Simulation summary

KNaCaSn (F-43m) by PET-MAD-S 1.6 (machine-learned potential) (remark: without LO-TO splitting) -> highest zone-center phonon frequency 157 cm-1
C15 TaV₂ (No. 227) by LDA -> density of states within about 0.2 eV of the Fermi level 1.535 states/eV per atom